Computed values

We ran HSE06 ΔSCF on r2SCAN+rVV10 geometries on a C atom (in C4H13HfN2O; bonded to 3 H and N; one of 4 alike) of the adsorbed product of the step O-Hf(NMe2)3* + H2O → O-Hf(NMe2)2(OH)* + HNMe2 (earlier: Hf(NMe2)4 binds at O-H and loses NMe2 as HNMe2) on surface-hydroxylated m-HfO2(-111) (2.3 OH_t and 2.3 OH_br per nm²) (coverage 0.76 per nm²) (remark: not checked against measurements; the product may have lower forms) and found that its core-level C 1s binding-energy shift (relative to C bonded to 3 H and N in gaseous Hf(NMe2)4, a mean over 8 such atoms) is -0.61 eV.
When a C atom (bonded to H, 2 C and Ru; one of 4 alike) of intact adsorbed Ru(EtCp)2 on clean W(110) (coverage 0.88 per nm²) is calculated with PBEsol ΔSCF on r2SCAN+rVV10 geometries (remark: not checked against measurements; partly dissociated, with a bond stretched by over 18%; a charge-transfer final state, so the main line may lie higher), the core-level C 1s binding-energy shift (relative to C bonded to H, 2 C and Ru in gaseous Ru(EtCp)2, a mean over 4 such atoms, after adding the adsorbate-free surface's work function) is -0.36 eV.
We ran r2SCAN ΔSCF on r2SCAN+rVV10 geometries on a C atom (in C5H5; bonded to H and 2 C; one of 4 alike) of reacted MgCp2 (split into C5H5Mg (on N and Si) and C5H5 (on Si)) on bare β-Si3N4 (0001) surface (coverage 0.67 per nm²) (remark: not checked against measurements; the surface is metastable, as it has a lower form; other products may be lower) and found that its core-level C 1s binding-energy shift (relative to C bonded to H, 2 C and Mg in gaseous MgCp2) is -0.41 eV, its initial-state part of the C 1s shift (relative to C bonded to H, 2 C and Mg in gaseous MgCp2) is 0.56 eV and its final-state (screening) part of the C 1s shift (relative to C bonded to H, 2 C and Mg in gaseous MgCp2) is -0.97 eV.
We ran r2SCAN ΔSCF on r2SCAN+rVV10 geometries on a C atom (in C11H19O2; bonded to H and 2 C) of reacted 2,2,6,6-tetramethyl-3,5-heptanedione (enol) (split into C11H19O2 (on Zr) and H (on O)) on hydroxylated (-111) face of monoclinic-phase ZrO2 bearing 4.5 bridging OH groups per square nanometer (coverage 0.56 per nm²) (remark: not checked against measurements; other products may be lower) and found that its core-level C 1s binding-energy shift (relative to C bonded to H and 2 C in gaseous Hthd) is -0.80 eV, its initial-state part of the C 1s shift (relative to C bonded to H and 2 C in gaseous Hthd) is 0.35 eV and its final-state (screening) part of the C 1s shift (relative to C bonded to H and 2 C in gaseous Hthd) is -1.15 eV.
We ran PBEsol ΔSCF on r2SCAN+rVV10 geometries on a C atom (bonded to H, O and 2 C) of intact adsorbed AlMe2(OiPr) on hydroxyl-free, siloxane-reconstructed α-quartz SiO2(0001) surface (coverage 0.70 per nm²) (remark: not checked against measurements) and found that its core-level C 1s binding-energy shift (relative to C bonded to H, O and 2 C in gaseous AlMe2(OiPr)) is 0.30 eV.
We ran HSE06 ΔSCF on r2SCAN+rVV10 geometries on a C atom (bonded to 2 H and 2 F) of intact adsorbed CH2F2 on bare α-Al2O3(0001) (coverage 0.73 per nm²) (remark: not checked against measurements; less sure, as electrons probably drifted into a level that the hole pulls down) and found that its core-level C 1s binding-energy shift (relative to C bonded to 2 H and 2 F in gaseous CH2F2) is -0.53 eV.
When a C atom (bonded to H, 2 C and Ru; one of 5 alike) of intact adsorbed Ru(EtCp)2 on clean Ru(0001) (coverage 0.99 per nm²) is calculated with PBEsol ΔSCF on r2SCAN+rVV10 geometries (remark: not checked against measurements; at best metastable, as a reacted form is lower; the hole is probably overscreened in this small cell; a charge-transfer final state, so the main line may lie higher), the core-level C 1s binding-energy shift (relative to C bonded to H, 2 C and Ru in gaseous Ru(EtCp)2, a mean over 5 such atoms, after adding the adsorbate-free surface's work function) is 0.49 eV.
When a C atom (bonded to 2 H, O and C) of intact adsorbed EtOH on adsorbate-free In2O3(111) in the bixbyite structure (coverage 0.56 per nm²) is calculated with HSE06 ΔSCF on r2SCAN+rVV10 geometries (remark: not checked against measurements), the core-level C 1s binding-energy shift (relative to C bonded to 2 H, O and C in gaseous EtOH) is -0.23 eV.
We ran r2SCAN ΔSCF on r2SCAN+rVV10 geometries on a C atom (bonded to 3 H and Pt; C-Pt 2.05 Å) of intact adsorbed Pt(MeCp)Me3 on bare Si(100) slab with p(2×2) dimer buckling (coverage 0.85 per nm²) (remark: not checked against measurements; partly dissociated, with a bond stretched by over 18%; at best metastable, as a reacted form is lower) and found that its core-level C 1s binding-energy shift (relative to C bonded to 3 H and Pt in gaseous Pt(MeCp)Me3) is -0.56 eV, its initial-state part of the C 1s shift (relative to C bonded to 3 H and Pt in gaseous Pt(MeCp)Me3) is 1.09 eV and its final-state (screening) part of the C 1s shift (relative to C bonded to 3 H and Pt in gaseous Pt(MeCp)Me3) is -1.65 eV.
When a C atom (in C3H7O; bonded to 3 H and C; one of 2 alike) of reacted iPrOH (split into C3H7O (on Zn) and H (on O)) on hydroxylated wurtzite ZnO(0001) (5.6 bridging OH/nm²) (coverage 0.92 per nm²) is calculated with HSE06 ΔSCF on r2SCAN+rVV10 geometries (remark: not checked against measurements; the slab has an unscreened polarization field; other products may be lower), the core-level C 1s binding-energy shift (relative to C bonded to 3 H and C in gaseous iPrOH, a mean over 2 such atoms) is -2.46 eV.
We ran r2SCAN ΔSCF on r2SCAN+rVV10 geometries on a C atom (in C2H6N; bonded to 3 H and N; one of 2 alike) of the adsorbed product of the step SiH(NMe2)3 → SiH(NMe2)2* + NMe2* on bare Ge(100) slab with p(2×2) dimer buckling (coverage 0.78 per nm²) (remark: not checked against measurements; the product may have lower forms) and found that its core-level C 1s binding-energy shift (relative to C bonded to 3 H and N in gaseous SiH(NMe2)3) is -1.07 eV, its initial-state part of the C 1s shift (relative to C bonded to 3 H and N in gaseous SiH(NMe2)3) is 0.65 eV and its final-state (screening) part of the C 1s shift (relative to C bonded to 3 H and N in gaseous SiH(NMe2)3) is -1.72 eV.
We ran PBEsol ΔSCF on r2SCAN+rVV10 geometries on a C atom (bonded to 2 H, C and S) of intact adsorbed BuSH on bare cubic TaN(100), distorted (coverage 0.65 per nm²) (remark: not checked against measurements; the thin slab distorts; the surface is metastable, as it has a lower form; the slab is probably too thin, so it may be 0.4 eV off) and found that its core-level C 1s binding-energy shift (relative to C bonded to 2 H, C and S in gaseous BuSH, after adding the adsorbate-free surface's work function) is -1.74 eV.